First-principles data

[WC] RuPt(110) slab [P4/nmm, #129], 7.6 Å thick: work function = 5.2 eV
[OFR2] CuIrS2 [R-3m, #166] (remark: doubtful: it includes the strain energy of another functional's geometry): energy of formation = -0.3 eV/atom
[vdW-DF-cx] RbZn4P3 [R-3m], Te substituting for P (4-fold site), 1 in 12 (remark: doubtful: it includes the strain energy of another functional's geometry): substitution energy = 0.1 eV
[BEEF-vdW] HfZr3NbN5 [R3m, #160], neutral Zr vacancy defect (Vac_Zr) (site 1 of 3), 30-atom simulation cell: density of states within about 0.4 eV of the Fermi level = 0.334 states/eV per atom